Simulation summary

[DFT (r2SCAN)] NaTb(SO4)2·H2O (P3121), (11-20) surface, ending in 2 O over 2 O and 2 O and, on the other side, ending in 3 O over O2H2: averaged surface energy E_surf = 0.36 J/m2, occupied surface-state energy referenced to the valence band top = 0.51 eV, depth of empty surface states below the conduction band minimum = 0.14 eV, isotropic part of the mean tensile surface stress = 0.6 N/m
[hybrid DFT (HSE06)] CsSbSe2 (P21/c), (100) face, top layer Sb, then Se, from the bulk band edges: E_vac − E_VBM = 4.91 eV